A neutral Li-site vacancy (site 2 of 2) in Li3PS4 (space group I-42m) (32 atoms per supercell) was studied in r²SCAN, where its total spin moment m_s of the cell equals 1 μB and its highest spin moment of any atom equals 0.062 μB.
A Fe atom occupying a Ru lattice site in CaLa2RuO6 (space group R-3) (sublattice concentration 1/4) was studied in r²SCAN, where its total spin moment m_s of the cell equals 8.001 μB and its highest spin moment of any atom equals 1.834 μB.
Within PBE, N substituting for O (next to 2 Zr) in Ba2ZrTiO6 (space group P4mm) (1 in 24) is found to have a total spin moment m_s of the cell of 1 μB and a highest spin moment of any atom of 0.540 μB.
Within LDA, Bi substituting for Pb in a sheet of PbI2 (1 in 12) (remark: doubtful) is found to have a total spin moment m_s of the cell of 0.500 μB and a highest spin moment of any atom of 0.109 μB.
The neutral Co self-interstitial in spinel ZnCo2S4 (28 atoms per supercell) was studied in PBEsol (remark: doubtful: the moment doesn't fit the electron count, so bands are partly filled on this k-mesh), where its total spin moment m_s of the cell equals 0.555 μB and its highest spin moment of any atom equals 0.269 μB.
Within PBE, a neutral Mg-site vacancy (site 2 of 2) in Mg3Zn2O5 (space group R-3m) (40 atoms per supercell) is found to have a total spin moment m_s of the cell of 1.998 μB and a highest spin moment of any atom of 0.245 μB.
A neutral Hf-site vacancy in Hf2ZrS6 (space group P-3m1) (36 atoms per supercell) was studied in LDA (remark: doubtful: the moment doesn't fit the electron count, so bands are partly filled on this k-mesh), where its total spin moment m_s of the cell equals 1.625 μB and its highest spin moment of any atom equals 0.259 μB.
Within AM05, a neutral Li-site vacancy in orthorhombic Li2NiO2 (45 atoms per supercell) is found to have a total spin moment m_s of the cell of 0.994 μB and a highest spin moment of any atom of 0.098 μB.
Within PBEsol, a neutral Al-site vacancy in ScAlO3 (space group R-3) (40 atoms per supercell) is found to have a total spin moment m_s of the cell of 3 μB and a highest spin moment of any atom of 0.430 μB.
A neutral Ga vacancy (site 2 of 3) in InGa3Al2N6 (space group P3m1) (36-atom cell) was studied in r²SCAN, where its total spin moment m_s of the cell equals 2.981 μB and its highest spin moment of any atom equals 0.519 μB.
An In atom occupying a Zn lattice site (site 1 of 2) in 4H-ZnS (6.25% In substitution) was studied in PBE (remark: doubtful: the moment doesn't fit the electron count, so bands are partly filled on this k-mesh), where its total spin moment m_s of the cell equals 0.667 μB and its highest spin moment of any atom equals 0.127 μB.
A N atom occupying an O lattice site (site 6 of 6) in TaNbO5 (space group P2/m) (10% N substitution) was studied in LDA (remark: doubtful), where its total spin moment m_s of the cell equals 0.143 μB and its highest spin moment of any atom equals 0.039 μB.
A neutral Al vacancy in CuPt-ordered GaAlAs2 (space group R3m) (28-atom cell) was studied in PBEsol (remark: doubtful: the moment doesn't fit the electron count, so bands are partly filled on this k-mesh), where its total spin moment m_s of the cell equals 0.628 μB and its highest spin moment of any atom equals 0.042 μB.
A neutral N-site vacancy in nitratine (NaNO3) (space group R-3c) (30 atoms per supercell) was studied in r2SCAN+D3(BJ)-ATM, where its total spin moment m_s of the cell equals 1 μB and its highest spin moment of any atom equals 0.292 μB.
Within r²SCAN, a C atom occupying a N lattice site (site 1 of 7) in Y2Sc2In3N7 (space group Imm2) (7.14% C substitution) (remark: doubtful: the moment doesn't fit the electron count, so bands are partly filled on this k-mesh) is found to have a total spin moment m_s of the cell of 0.875 μB and a highest spin moment of any atom of 0.339 μB.
P substituting for S (site 3 of 3) in SnSSe (space group P3m1) (1 in 12) was studied in LDA (remark: doubtful: the moment doesn't fit the electron count, so bands are partly filled on this k-mesh), where its total spin moment m_s of the cell equals 0.845 μB and its highest spin moment of any atom equals 0.129 μB.